r²SCAN gives HfSn₂O₆(100) (P4₂/mnm) a surface formation energy of 1.48 J m-2. r²SCAN+rVV10 gives NiTe₃(102) (Pnnm) (NSP calculation) a surface formation energy of 0.44 J m-2. r²SCAN predicts that GaSi₃C₃N(031) (Pmm2) (remark: may be polar) has a surface formation energy of 3.34 J m-2. r²SCAN predicts that K₄B₉C₁₄N₅(0001) (R3) has a surface formation energy of 0.34 J m-2. r²SCAN predicts that SiS₂(101) (I4̄2d) (remark: may be polar) has a surface formation energy of 0.27 J m-2. r²SCAN+rVV10 predicts that HfZrO₄(001) (P2₁/c) has a surface formation energy of 1.74 J m-2. r²SCAN+rVV10 predicts that Rb₂Cu₂ZrTe₄(001) (C222) has a surface formation energy of 0.43 J m-2. r²SCAN predicts that TcP(210) (Pnma) has a surface formation energy of 1.70 J m-2. r²SCAN+rVV10 predicts that Cd₅SeS₄(112̄3) (R3m) has a surface formation energy of 0.66 J m-2. r²SCAN predicts that the (100) surface of Pr2Tm3Ru2 (C2/c) has a surface formation energy of 1.03 J m-2. r²SCAN predicts that xenotime YPO₄(100) (I4₁/amd) has a surface formation energy of 0.76 J m-2. r²SCAN predicts that Li₇GaNb₂O₁₀(2̄12) (P1̄) has a surface formation energy of 0.89 J m-2.